Simulation summary

We ran RPBE//rev-vdW-DF2 on the process *cyclo-C5H5 → *CHCHCHCHCH on the Ru(10-11) facet and found that its activation barrier from the adsorbed reactant is 0.58 eV.
When H2O* dissociation to OH* + H* on F/Ir(111) with 13.6 F atoms/nm² (cell cross-section 1.03 nm^2) is calculated with RPBE//rev-vdW-DF2, the activation barrier from the adsorbed reactant is 1.98 eV, the reverse activation barrier from the separately adsorbed products is 0.52 eV and the energy of the transition state less that on the clean surface, both relative to the gas is -0.02 eV.
We ran r2SCAN+rVV10//rev-vdW-DF2 on the reaction CH2C(C)O* → CH2CO* + C* on Rh(111) (remark: the same calculation in rev-vdW-DF2 missed its lab check; the slab's lower magnetic state isn't used) and found that its activation barrier from the adsorbed reactant is 0.65 eV.
When the reaction SiCl3N(CH3)2* → SiCl2N(CH3)2* + Cl* on Si-terminated tetragonal MoSi2(112) is calculated with optB88-vdW//rev-vdW-DF2 (remark: the same calculation in rev-vdW-DF2 missed its lab check; the saddle is mainly another motion than the bond's breaking), the activation barrier from the adsorbed reactant is 0.71 eV and the energy of the transition state relative to the gas-phase reactant is -0.34 eV.
When the dissociation of adsorbed MoNBr into adsorbed MoBr and N on Mo/N-terminated β-Mo2N(001) is calculated with optB88-vdW//rev-vdW-DF2 (remark: the same calculation in rev-vdW-DF2 missed its lab check; the surface itself rearranges), the activation barrier from the adsorbed reactant is 0.73 eV.
We ran RPBE//rev-vdW-DF2 on the reaction Mo(CH2CHCH2)Cp(CO)2* → Mo(CH2CHCH2)(CO)2* + (Cp)* on Mo(110) precovered with 4.6 NH per nm² (cell cross-section 1.75 nm^2) (remark: a lower path may have been missed; only an estimate, as no saddle converged; DFT didn't follow the whole path) and found that its activation barrier from the adsorbed reactant is 2.42 eV and its energy of the transition state relative to the gas-phase reactant is 0.68 eV.